{"compound": "zinc-blende ZnS", "system": "boron diffusing interstitially, path: the lowest for long-range travel, charge +3", "method": "HSE", "remark": "a rival form or path lies close; not checked against measurements", "lowest principal value of the saddle's elastic dipole less the ground state's orientation average (positive if it expands the crystal) [eV]": -7.0, "middle principal value of the saddle's elastic dipole less the ground state's orientation average (positive if it expands the crystal) [eV]": -5.0, "highest principal value of the saddle's elastic dipole less the ground state's orientation average (positive if it expands the crystal) [eV]": -0.1}